Calculated properties

rhombohedral Ag16 Bi1 O48 Ta15(01$\bar{1}$2) surface (R$\bar{3}$) / DFT-r2SCAN / surface energy 1.01 J/m²
tetragonal Au3 Ba1 Ga4(211) surface (P4/mmm) / DFT-r2SCAN / surface energy 0.78 J/m²
cubic Mo1 N1 Ni2 Ta3(111) surface (Fd$\bar{3}$m), spin polarisation off / DFT-r2SCAN / surface energy 2.83 J/m²
orthorhombic Ca1 Ga1 O4 Sc1(101) surface (Pnma) / DFT-r2SCAN / surface energy 1.33 J/m²
orthorhombic Br2 I3 Na1 Sn2(100) surface (Cmcm) / DFT-r2SCAN / surface energy 0.09 J/m²
Li2Mo2Se3 (P-1), (101) surface / DFT-r2SCAN (remark: may be polar) / surface energy 0.45 J/m²
cubic Co2 Mn1 Nb1(111) surface (Fm$\bar{3}$m) / DFT-r2SCAN / surface energy 2.82 J/m²
orthorhombic Ca5 Ge3 Lu1(101) surface (Imm2) / DFT-PBEsol / surface energy 0.61 J/m²
rhombohedral Br1 C1 Th2(0001) surface (R$\bar{3}$m) / r²SCAN+rVV10 / surface energy 0.62 J/m²
ScInAl2O6 (R3), (10-14) surface / DFT-r2SCAN (remark: may be polar) / surface energy 1.79 J/m²
Mg11V10O21 (Cm), (111) surface / DFT-r2SCAN (remark: may be polar) / surface energy 1.99 J/m²
hexagonal Mo1 Ru7(20$\bar{2}$1) surface (P$\bar{6}$m2) / DFT-r2SCAN / surface energy 3.13 J/m²